HfPdSe4 in No. 10
functional: DFT (LDA)
electronic density of states near the Fermi level (within about 0.2 eV): 0.287 states/eV per atom